Computed values

formula & case & theory & remark & log10(k$_{forward}$ [s⁻¹]), ZPE included, at 125 °C & log10(k$_{forward}$ [s⁻¹]), ZPE included, at 400 °C \\
\hline
dangling bond on an N atom bonded to three Ga, near Si3N4/polar-Al0.25Ga0.75N interfaces & 0.9 Å into the Al0.25Ga0.75N from interface 2, the N face, (000-1), of Al0.25Ga0.75N against Si3N4, total charge 0, reaction: N-H + H′2 → N-H′ + HH′ & r2SCAN + transition-state theory with a kT/h prefactor & one path at one site in one model; an end point may not be fully relaxed; more than one step, with one saddle converged; not checked against measurements & 2.5 & 7.0 \\